First-principles data

Compound	Space group	Theory	Poisson's ratio from the Hill-averaged bulk and shear moduli	Aggregate compressional wave velocity V$_{P}$ [km/s]	v$_{t}$ (polycrystal) [km/s]	Elastic Debye temperature θ$_{D}$ [K]
Na3Eu2BiS6	C2/m	r2SCAN meta-GGA	0.243	4.154	2.421	277.8